N on Si's site near the interface of SiO2 on Si(001) (model 3) (7.3 Å into the Si from interface 1) was studied in TASK (remark: one site in one model; the same calculation in HSE06 missed its lab check), where its ε(0/-1) − E_VBM, Si equals 0.73 eV.
a Si vacancy near the interface of a Hf0.5Zr0.5O2/SiO2 stack on Si(001) (1.7 Å into the Si from interface 1, the upper (001) face of Si against SiO2, at a site bonded to 4 Si) was studied in DFT-HSE06 (remark: one site in one model; one charge is only metastable; includes a wider rearrangement of the stack; this method missed its lab check), where its ε(0/-1) − E_VBM, Si equals 1.34 eV, its separation of the Si conduction-band bottom from the 0/-1 charge-state transition level, E_CBM − ε equals -0.21 eV, its defect level (0/-1) above EV of a-SiO2 equals 5.31 eV, its trap depth below the conduction band of amorphous SiO2, 0/-1 transition equals 2.17 eV, its defect level (0/-1) above EV of a-Hf0.5Zr0.5O2 equals 4.44 eV and its trap depth below the conduction band of amorphous Hf0.5Zr0.5O2, 0/-1 transition equals 0.87 eV.